At the RPBE on r2SCAN+rVV10 geometries level, a shorted FeCAP made of (001)-oriented Pca21 HfO2 and W(110) electrodes (8 cation planes thick, bcc W strained to fit the film, abrupt single-domain model, polarization counted from cubic fluorite, with 1/2 O removed and 1/2 N added for each outermost cation at its top interface) (remark: not checked against measurements; such voltages were far off in lab checks, mostly with the wrong sign) shows a Vbi at D = 0 (top electron barrier minus bottom) of -0.40 V.
At the RPBE on r2SCAN+rVV10 geometries level, a capacitor stack at 0 V (film: wurtzite AlN (0001), both electrodes: Ru (0001)) (8 cation planes thick, hcp Ru strained to fit the film, abrupt single-domain model, with 1/3 H added for each outermost cation at its top interface) (remark: not checked against measurements; sensitive to the k-mesh; such voltages were far off in lab checks, mostly with the wrong sign) shows a Vbi at D = 0 (top electron barrier minus bottom) of 0.00 V.